Simulation summary

Compound; Symmetry; System; Method; Remark; Result
FeIr7; No. 139; Mn_Fe, 1 in every 4 substituted; HSE06 hybrid DFT; doubtful: it includes the strain energy of another functional's geometry; substitution energy -0.1 eV
Cu4Al3; No. 146; -; PET-MAD-S 1.6 (machine-learned potential); -; energy of formation -0.1 eV/atom
WPd12; No. 204; Au_Pd, 1 in every 24 substituted; HSE06 hybrid DFT; -; substitution energy 0.0 eV
Pd6CuAl2(100) surface; No. 69; 6.0-Å-thick slab; r2SCAN meta-GGA; -; work function 4.7 eV
Ge7Si; No. 6; -; B3PW91; -; "computed widest gap near the Fermi level 1.093 eV; computed gap between filled and empty levels 1.093 eV"
Rb2CdNiF6; No. 225; V_F^0, periodic cell with 30 atoms; PBEsol+DMFT; not the ground state; "largest lasting moment of a d shell in the paramagnet 1.933 μB; largest instantaneous moment of a d shell 1.950 μB"
Mg3Ir2Ag(110) surface; No. 123; 9.0-Å-thick slab; HSE06 hybrid DFT; -; work function 4.2 eV
PtZn7Ag; No. 42; -; HSE06 hybrid DFT; -; "density of states within about 0.4 eV of the Fermi level 0.214 states/eV per atom; energy of mixing from PtZn8 and PtAg8 in the I4/mmm structure -28.27 meV/atom"